When an In atom (bonded to 6 O; 2.53 Å from the defect) at interstitial H (charge -1; as H on metal; nearest metals Ga at 1.6 Å, In at 2.5 Å, In at 2.5 Å, Zn at 2.6 Å and Ga at 2.6 Å) in a-InGaZnO4 at a low density of 5.53 g/cm³ is calculated with HSE06 on r2SCAN geometries (remark: such values missed their lab check, which had only other elements; a learned potential made the glass; usually not the lowest form at this charge), the nuclear quadrupole interaction constant C_Q(¹¹⁵In) is 148 MHz.